Simulation summary

Within DFT (r2SCAN), Al3InP4 (space group P-43m, No. 215) is found to have a net magnetization of 0.00 μB/atom.
Within r2SCAN+rVV10, the (010) InRh12Sb10Se13 surface (space group P1, No. 1) is found to have a surface energy γ of 1.32 J/m².
Within hybrid DFT (HSE06), Cu4N6Se5Zr6 (space group R-3m, No. 166) is found to have a theoretical energy gap of 0.00 eV.
the (20-21) BeNi2Ta surface (space group P6_3/mmc, No. 194) (ISPIN = 1) was studied in DFT (PBEsol), where its surface energy γ equals 2.91 J/m².
Within r2SCAN+rVV10, Br6Na3Sb (space group P2_1/c, No. 14) is found to have a cell volume per atom of 28.6 Å³ per atom.
CMoRe2 (space group P3m1, No. 156) was studied in DFT (r2SCAN), where its ΔE_f equals 0.00 eV/atom.
Within DFT (r2SCAN), the (210) NiPRu surface (space group F-43m, No. 216) (ISPIN = 1) is found to have a surface energy γ of 2.09 J/m².
Mg7O11Th2 (space group P4/nmm, No. 129) was studied in r2SCAN+U, where its bulk modulus B equals 170 GPa.
AsLi12Mo5O24 (space group P1, No. 1) was studied in DFT (r2SCAN), where its G equals 18 GPa and its modulus of elasticity equals 47 GPa.
Within DFT (r2SCAN), ZnBe8(SeO5)(SeO4)8 (space group P1) is found to have a hole self-trapping energy of 1.41 eV and an energy of the self-trapped hole level above the valence band maximum of 2.89 eV.
As2Ca2In2MgTe2 (space group P6_3/mmc, No. 194) was studied in r2SCAN+rVV10, where its ΔE_f equals -1.07 eV/atom.
C6NTi7 (space group C2/m, No. 12) was studied in DFT (r2SCAN), where its mass per unit volume equals 4.98 g/cm^3, its formation energy ΔE_cp relative to the most competing phases equals 0 meV per atom, its energy of cohesion equals 7.09 eV/atom and its density of states at the Fermi level equals 0.16 per eV per atom.
Cs4Ge11Si12 (space group Pm-3n, No. 223) was studied in r2SCAN+rVV10, where its ΔE_f equals -0.01 eV/atom.
BaFI2In (space group P4/nmm, No. 129) was studied in optB86b-vdW, where its net magnetization equals 0.00 μB/atom.
Within DFT (r2SCAN), O7Sr6 (space group P4/nmm, No. 129) is found to have a mass per unit volume of 4.93 g/cm^3, a formation energy ΔE_cp relative to the most competing phases of 16 meV per atom and an energy of cohesion of 5.11 eV/atom.
SeSn2Te (space group P2_1/c, No. 14) was studied in r2SCAN+rVV10, where its mass per unit volume equals 6.16 g/cm^3, its formation energy ΔE_cp relative to the most competing phases equals 17 meV per atom and its energy of cohesion equals 3.37 eV/atom.